clean Ge(001)-2×1, reaction Si3H8(g) → Si2H5* + SiH3* (dissociative adsorption; the two halves go to facing atoms of two dimer rows) at whichever two nearby dimer atoms give the lowest path (bare Ge and bare Ge), 2.56 nm² cell; HSE06-D3(BJ)//r2SCAN+rVV10 (remark: r2SCAN+rVV10 missed its lab check on barriers); activation barrier from the adsorbed state 0.63 eV; apparent barrier referenced to separated reactants -0.30 eV; reverse activation energy 1.52 eV; overall barrier height, largest energy difference between any state and a later, higher one 0.63 eV
an isolated pair of neutral Mn and Cu atoms, lowest electronic state found, spin-unrestricted; scalar-relativistic r2SCAN; expectation value of S² at a separation of 2 Å 12.04; expectation value of S² at a separation of 2.2 Å 12.04
monoclinic hafnium oxide [P2_1/c, No. 14], defect pair of lanthanum at the hafnium position and interstitial hydrogen, charge +1, spin 1/2, about C1 symmetry, nucleus: Hf with 7 O at 2.02 to 2.28 Å, 3.91 Å from the atom with the most spin; r2SCAN on HSE06 geometries; Voronoi atomic spin population ρ 0.004 electrons
β-silicon nitride, defect pair of carbon at the nitrogen position and carbon at the silicon position, charge 0, spin 1/2, on the N site with 3 Si at a mean 1.73 Å, about Cs symmetry, nucleus: N with 1 C at 1.53 Å and 2 Si at 1.77 Å, 2.51 Å from the atom with the most spin, mean of 2 alike; PBEsol on HSE06 geometries; ¹⁴N isotropic hyperfine coupling constant 9.78 MHz; b(¹⁴N) in A∥ = a + 2b 1.77 MHz; Voronoi atomic spin population ρ 0.032 electrons